First-principles data

| Formula | Symmetry | Functional | Remark | Result |
|---|---|---|---|---|
| Y8C3NSe4 | R-3m | r²SCAN | - | spectral extent of optical hyperbolicity 0.05 eV; mean imaginary dielectric constant ε₂ due to interband transitions at wavelengths of 800 to 2500 nm 0.28 |
| MoRhIr2 | Amm2 | r²SCAN | - | Drude plasma frequency 4.93 eV; root-mean-square Fermi velocity 4.61 ×10⁵ m/s; ρ0λ product 10.0 ×10⁻¹⁶ Ω m²; plasma frequency along the direction where it is lowest 4.65 eV; largest principal plasma frequency 5.21 eV; ρλ product along the best axis 9.36 ×10⁻¹⁶ Ω m² |
| SrP | P-62m | r2SCAN+rVV10 shifted to the HSE06 gap | - | refractive index perpendicular to the c axis at 589 nm 2.76; refractive index nc at 589 nm 3.69 |
| calcium tellurate (CaTeO4) | #13 | r²SCAN | - | E_hull 30 meV/atom; atomisation energy per atom 4.55 eV per atom; ρ 4.88 g/cm³; formation enthalpy with spin-orbit coupling -1.921 eV per atom |
| Sc3HfPd4 | #166 | r²SCAN | - | real part ε1 of the complex permittivity for 633 nm light -5.2; imaginary part of the relative permittivity at 633 nm 6.4 |
| CrAu8Ga2 | C2/m | r²SCAN | - | 3d orbital population per Cr atom (occupied states) 5.0; EF-referenced center of mass of the occupied Cr 3d partial DOS -1.50 eV; 5d orbital population per Au atom (occupied states) 9.7; EF-referenced center of mass of the occupied Au 5d partial DOS -4.78 eV; 4s orbital population per Ga atom (occupied states) 1.4; EF-referenced center of mass of the occupied Ga 4s partial DOS -6.67 eV |
| IrAgGa4 | Cmmm | r²SCAN | - | spectral extent of optical hyperbolicity 0.00 eV; mean imaginary dielectric constant ε₂ due to interband transitions at wavelengths of 800 to 2500 nm 23 |
| TlMnVBr6 | #5 | r2SCAN+U+rVV10 | - | effective valence band density of states (300 K) 3.1e+19 per cm³; energy separation to the next valence band of the same spin 0.35 eV; energy separation between the spin-up and spin-down valence-band maxima 0.36 eV |
| BaLaFeO4 | Pnma | r2SCAN+U | - | largest on-site spin moment (sphere-integrated) 3.74 μB; min E(other magnetic orders) − min E(altermagnetic orders) -61 meV per magnetic atom |
| MnP2O7 | #2 | r2SCAN+U shifted to the HSE06 gap | - | energy at which direct absorption first reaches 1 per micrometre 3.38 eV; calculated excess of the optical onset over the energy gap 0.24 eV; energy at which direct absorption first reaches 10 per micrometre 3.59 eV; 589 nm absorption coefficient due to k-conserving transitions 0.00 per μm; ideal solar cell efficiency η (thickness L = 0.5 μm, direct absorption) 1.8 % |
| Sc2Mo2C3 | #12 | r²SCAN | - | shear elastic modulus 118 GPa; Young's modulus of elasticity 286 GPa; transverse contraction ratio 0.22; ρ 5.79 g/cm³; B 155 GPa; A^U 0.56 |
| Ca2MoN3 | #15 | HSE06 | - | calculated energy gap 0.00 eV |
| Lu2ZnO4 | C2/m | r2SCAN shifted to the HSE06 gap | - | energy at which direct absorption first reaches 1 per micrometre 4.55 eV; calculated excess of the optical onset over the energy gap 0.15 eV; energy at which direct absorption first reaches 10 per micrometre 6.12 eV; 589 nm absorption coefficient due to k-conserving transitions 0.00 per μm; ideal solar cell efficiency η (thickness L = 0.5 μm, direct absorption) 0.0 % |
| BiZrSbO6 | #163 | r²SCAN | - | electron effective mass in the ab plane 0.44 m0; electron effective mass me* along the c direction 0.81 m0 |
| InAl2B28 | #1 | r²SCAN | - | bulk modulus B 190 GPa |
| Ti4SnBiN2 | P-6m2 | r²SCAN | - | Sn-site Vzz -32.1 ×10²¹ V/m²; ηQ(Sn) 0.00; Bi-site Vzz -54.5 ×10²¹ V/m²; ηQ(Bi) 0.00; Bi quadrupolar coupling magnitude 556 MHz; highest zero-field quadrupole resonance frequency of the Bi nuclei 92.7 MHz |
| C18H14N2O5 | #36 | r2SCAN+rVV10 | - | valence-band separation Ev1 − Ev2 0.00 eV |
| YAuGa3 | #107 | r²SCAN | - | wavelength of the reflectance dip 390 nm; reflectance at the local minimum of the reflection spectrum 57 % |
| CeNpS3 | #62 | r²SCAN | - | mh* along b 44 m0 |
| C12H22N4 | P-1 | r2SCAN+rVV10 | - | formation energy -0.12 eV per atom |
| NaRaScSi2O7 | P21/m | HSE06 | - | calculated energy gap 6.21 eV |
| La6In2ON | #225 | r2SCAN+rVV10 | - | reflectivity at 450 nm 56 %; reflectivity at 550 nm 54 %; reflectivity at 633 nm 60 %; reflectivity at 650 nm 61 % |
| Gd2AgAl3 | #166 | r²SCAN | - | volume 20.5 Å^3/atom |
| Nb3S5 | #1 | r²SCAN | metallic, and in good metals electrons carry most of the heat | ratio of bulk to shear moduli (K/G) 1.43; longitudinal wave velocity 5.92 km/s; transverse wave speed cT 3.56 km/s; average speed of sound 3.94 km/s; Debye temp. 444 K; theoretical minimum κL 1.0 W m-1 K-1 |